First-principles data

crystal	symmetry	case	theory	remark	result
MgAu$_{2}$Ga	#194	-	r²SCAN	not checked against measurements	product ρλ of resistivity and mean free path (constant mean free path, along a) 11.4 ×10⁻¹⁶ Ω m²; product ρλ of resistivity and mean free path (constant mean free path, along c) 26.3 ×10⁻¹⁶ Ω m²; product ρλ of resistivity and mean free path (constant mean free path, averaged over directions) 14.1 ×10⁻¹⁶ Ω m²
SrTl	#221	r2SCAN lattice parameters and atomic positions	LAK	-	product ρλ of resistivity and mean free path (constant mean free path) 13.6 ×10⁻¹⁶ Ω m²
ScOsB$_{2}$	#62	r2SCAN-optimized geometry with lattice parameters b < a < c	GGA-PBEsol	-	product ρλ of resistivity and mean free path (constant mean free path, along a) 24.6 ×10⁻¹⁶ Ω m²; product ρλ of resistivity and mean free path (constant mean free path, along b) 30.6 ×10⁻¹⁶ Ω m²; product ρλ of resistivity and mean free path (constant mean free path, along c) 33.9 ×10⁻¹⁶ Ω m²; product ρλ of resistivity and mean free path (constant mean free path, from the conductivity's mean over directions) 29.2 ×10⁻¹⁶ Ω m²
LuRh$_{3}$C	#221	r2SCAN lattice parameters and atomic positions	GGA-PBEsol	-	product ρλ of resistivity and mean free path (constant mean free path) 105 ×10⁻¹⁶ Ω m²
epsilon-Ti2N	P42/mnm	r2SCAN structure	r²SCAN	-	product ρλ of resistivity and mean free path (constant mean free path, along a) 20.5 ×10⁻¹⁶ Ω m²; product ρλ of resistivity and mean free path (constant mean free path, along c) 7.38 ×10⁻¹⁶ Ω m²; product ρλ of resistivity and mean free path (constant mean free path, from the conductivity's mean over directions) 12.9 ×10⁻¹⁶ Ω m²
NbRh$_{3}$	#194	-	r²SCAN	not checked against measurements	product ρλ of resistivity and mean free path (constant mean free path, along a) 9.89 ×10⁻¹⁶ Ω m²; product ρλ of resistivity and mean free path (constant mean free path, along c) 8.11 ×10⁻¹⁶ Ω m²; product ρλ of resistivity and mean free path (constant mean free path, averaged over directions) 9.22 ×10⁻¹⁶ Ω m²
Nb$_{2}$B$_{3}$	#63	-	r2SCAN with spin–orbit coupling	not checked against measurements	product ρλ of resistivity and mean free path (constant mean free path, along a) 10.9 ×10⁻¹⁶ Ω m²; product ρλ of resistivity and mean free path (constant mean free path, along b) 14.5 ×10⁻¹⁶ Ω m²; product ρλ of resistivity and mean free path (constant mean free path, along c) 8.65 ×10⁻¹⁶ Ω m²; product ρλ of resistivity and mean free path (constant mean free path, averaged over directions) 10.9 ×10⁻¹⁶ Ω m²
CaPdIn	Pnma	r2SCAN structure, axes b < a < c	LAK	-	product ρλ of resistivity and mean free path (constant mean free path, along a) 20.2 ×10⁻¹⁶ Ω m²; product ρλ of resistivity and mean free path (constant mean free path, along b) 11.4 ×10⁻¹⁶ Ω m²; product ρλ of resistivity and mean free path (constant mean free path, along c) 25.5 ×10⁻¹⁶ Ω m²; product ρλ of resistivity and mean free path (constant mean free path, from the conductivity's mean over directions) 17.0 ×10⁻¹⁶ Ω m²
ScRu2	P63/mmc	-	TASK	not checked against measurements	product ρλ of resistivity and mean free path (constant mean free path, along a) 14.0 ×10⁻¹⁶ Ω m²; product ρλ of resistivity and mean free path (constant mean free path, along c) 6.62 ×10⁻¹⁶ Ω m²; product ρλ of resistivity and mean free path (constant mean free path, averaged over directions) 10.2 ×10⁻¹⁶ Ω m²
Cu$_{5}$Sn$_{2}$S$_{7}$	#5	crystal structure from r²SCAN, cell edges b, c, a in order of increasing length	r2SCAN with spin–orbit coupling	-	product ρλ of resistivity and mean free path (constant mean free path, from the conductivity's mean over directions) 36.9 ×10⁻¹⁶ Ω m²
Y$_{2}$Ni$_{2}$In	#127	r2SCAN lattice parameters and atomic positions	r²SCAN	-	product ρλ of resistivity and mean free path (constant mean free path, along a) 17.2 ×10⁻¹⁶ Ω m²; product ρλ of resistivity and mean free path (constant mean free path, along c) 12.6 ×10⁻¹⁶ Ω m²; product ρλ of resistivity and mean free path (constant mean free path, from the conductivity's mean over directions) 15.3 ×10⁻¹⁶ Ω m²
PtPb$_{3}$Bi	#136	r2SCAN lattice parameters and atomic positions	r2SCAN with spin–orbit coupling	without dispersion, so weakly bound layers or chains may lie too far apart	product ρλ of resistivity and mean free path (constant mean free path, along a) 49.1 ×10⁻¹⁶ Ω m²; product ρλ of resistivity and mean free path (constant mean free path, along c) 14.5 ×10⁻¹⁶ Ω m²; product ρλ of resistivity and mean free path (constant mean free path, from the conductivity's mean over directions) 27.4 ×10⁻¹⁶ Ω m²
BaCd2	Imma	r2SCAN structure, axes a < b < c	GGA-PBEsol	-	product ρλ of resistivity and mean free path (constant mean free path, along a) 25.1 ×10⁻¹⁶ Ω m²; product ρλ of resistivity and mean free path (constant mean free path, along b) 32.7 ×10⁻¹⁶ Ω m²; product ρλ of resistivity and mean free path (constant mean free path, along c) 31.2 ×10⁻¹⁶ Ω m²; product ρλ of resistivity and mean free path (constant mean free path, from the conductivity's mean over directions) 29.3 ×10⁻¹⁶ Ω m²
LuNi2 Laves phase	Fd-3m	r2SCAN structure	r2SCAN with spin–orbit coupling	-	product ρλ of resistivity and mean free path (constant mean free path) 15.6 ×10⁻¹⁶ Ω m²
HfBe$_{2}$	#191	-	HSE	not checked against measurements; the lattice has imaginary phonons at 295 K in one or more functionals	product ρλ of resistivity and mean free path (constant mean free path, along a) 10.3 ×10⁻¹⁶ Ω m²; product ρλ of resistivity and mean free path (constant mean free path, along c) 7.41 ×10⁻¹⁶ Ω m²; product ρλ of resistivity and mean free path (constant mean free path, averaged over directions) 9.09 ×10⁻¹⁶ Ω m²
Hf$_{3}$Cu$_{4}$Si$_{4}$	#71	structure optimized with r2SCAN, axes chosen so that c > b > a	HSE	-	product ρλ of resistivity and mean free path (constant mean free path, along a) 23.3 ×10⁻¹⁶ Ω m²; product ρλ of resistivity and mean free path (constant mean free path, along b) 14.4 ×10⁻¹⁶ Ω m²; product ρλ of resistivity and mean free path (constant mean free path, along c) 19.6 ×10⁻¹⁶ Ω m²; product ρλ of resistivity and mean free path (constant mean free path, from the conductivity's mean over directions) 18.3 ×10⁻¹⁶ Ω m²
theta-CuAl$_{2}$	-	-	LAK	not checked against measurements	product ρλ of resistivity and mean free path (constant mean free path, along a) 8.56 ×10⁻¹⁶ Ω m²; product ρλ of resistivity and mean free path (constant mean free path, along c) 6.99 ×10⁻¹⁶ Ω m²; product ρλ of resistivity and mean free path (constant mean free path, averaged over directions) 7.97 ×10⁻¹⁶ Ω m²
SrPd$_{2}$Bi$_{2}$	#129	r2SCAN lattice parameters and atomic positions	r2SCAN with spin–orbit coupling	without dispersion, so weakly bound layers or chains may lie too far apart	product ρλ of resistivity and mean free path (constant mean free path, along a) 17.4 ×10⁻¹⁶ Ω m²; product ρλ of resistivity and mean free path (constant mean free path, along c) 48.7 ×10⁻¹⁶ Ω m²; product ρλ of resistivity and mean free path (constant mean free path, from the conductivity's mean over directions) 22.2 ×10⁻¹⁶ Ω m²
B2 TiRh	-	r2SCAN lattice parameters and atomic positions	r2SCAN with spin–orbit coupling	the lattice has imaginary phonons at 295 K in one or more functionals	product ρλ of resistivity and mean free path (constant mean free path) 5.49 ×10⁻¹⁶ Ω m²
LaPdCd	P-62m	r2SCAN structure	r2SCAN with spin–orbit coupling	-	product ρλ of resistivity and mean free path (constant mean free path, along a) 24.2 ×10⁻¹⁶ Ω m²; product ρλ of resistivity and mean free path (constant mean free path, along c) 12.1 ×10⁻¹⁶ Ω m²; product ρλ of resistivity and mean free path (constant mean free path, from the conductivity's mean over directions) 18.1 ×10⁻¹⁶ Ω m²
Lu$_{3}$Cu$_{4}$Ge$_{4}$	#71	structure optimized with r2SCAN, axes chosen so that c > b > a	LAK	-	product ρλ of resistivity and mean free path (constant mean free path, along a) 21.8 ×10⁻¹⁶ Ω m²; product ρλ of resistivity and mean free path (constant mean free path, along b) 31.1 ×10⁻¹⁶ Ω m²; product ρλ of resistivity and mean free path (constant mean free path, along c) 44.3 ×10⁻¹⁶ Ω m²; product ρλ of resistivity and mean free path (constant mean free path, from the conductivity's mean over directions) 29.8 ×10⁻¹⁶ Ω m²
IrTe2	C2/m	r2SCAN structure, axes b < c < a	LAK	-	product ρλ of resistivity and mean free path (constant mean free path, from the conductivity's mean over directions) 57.8 ×10⁻¹⁶ Ω m²
AuAl	#11	r2SCAN-optimized geometry with lattice parameters b < a < c	r2SCAN with spin–orbit coupling	-	product ρλ of resistivity and mean free path (constant mean free path, from the conductivity's mean over directions) 13.9 ×10⁻¹⁶ Ω m²
Cs$_{2}$In$_{3}$	#139	r2SCAN lattice parameters and atomic positions	GGA-PBEsol	its Fermi surface is small, so slight doping could change this greatly; it has a gap, or nearly one, in some functional, so may be no metal	product ρλ of resistivity and mean free path (constant mean free path, along a) 164 ×10⁻¹⁶ Ω m²; product ρλ of resistivity and mean free path (constant mean free path, along c) 720 ×10⁻¹⁶ Ω m²; product ρλ of resistivity and mean free path (constant mean free path, from the conductivity's mean over directions) 221 ×10⁻¹⁶ Ω m²